{"formula": "CaWO4", "sg": "I41/a", "xc": "HSE06 hybrid DFT", "remark": "the highest polar mode's", "transverse optical phonon frequency at the Γ point [cm^-1]": 805}
{"formula": "α-elemental tin", "xc": "r2SCANh", "transverse optical phonon frequency at the Γ point [cm^-1]": 195, "LO phonon frequency at Γ [cm^-1]": 195, "lab value": "zone-centre TO phonon = 6 THz (α, 90 K, inelastic neutron scattering), zone-centre LO phonon = 197 cm⁻¹ (α, 300 K)"}
{"formula": "rubidium chlorate", "sg": "R3m", "xc": "RPBE", "remark": "it relaxed far from the starting structure; the highest polar mode's", "transverse optical phonon frequency at the Γ point [cm^-1]": 896}
{"formula": "germanium", "xc": "r2SCAN meta-GGA", "transverse optical phonon frequency at the Γ point [cm^-1]": 297, "LO phonon frequency at Γ [cm^-1]": 297, "lab value": "zone-centre TO phonon = 300.7 cm⁻¹ (TO and LO equal, Raman), zone-centre LO phonon = 302 cm⁻¹"}